Simulation summary

We ran r2SCAN on the nitrogen-on-oxygen substitutional defect in InGaZnO$_{4}$ (amorphous, low density, 5.53 g/cm³) (Fermi level at the conduction-band minimum, relative to ½N$_{2}$ and ½O$_{2}$) (remark: a learned potential made the glass; not checked against measurements, and a related check on crystals missed) and found that its site-to-site variation (standard deviation) of ΔH$_{f}$ for the defect with charge +1 is 0.44 eV and its site-to-site variation (standard deviation) of ΔH$_{f}$ for the defect with charge -1 is 0.19 eV.